formula; space group; case; method; result
CoMgCuF6; C2/c, no. 15; at 300 kelvin; r²SCAN+U; "lattice thermal conductivity 3.3 W/(m K); lattice thermal conductivity κ_pure of isotopically pure material 3.3 W/(m K); lattice thermal conductivity at a grain size of 100 nm 2.9 W/(m K); thermal diffusivity due to phonons 1.0 mm²/s; CV 3.13 MJ/(m³ K); heat-capacity-weighted relative anharmonic linewidth (% of phonon frequency) 3.2"
Pd3As2O8; P-1, no. 2; -; r²SCAN; "root-mean-square displacement of Pd along one axis at 298 K 0.091 Å; root-mean-square displacement of As along one axis at 298 K 0.089 Å; root-mean-square displacement of O along one axis at 298 K 0.113 Å"